Computed values

Task: estimate the r²SCAN result for NbRu2Pd (P4/mmm).
Answer: Re εr at 633 nm wavelength 1.2 and optical dielectric constant (imaginary part, 633 nm) 48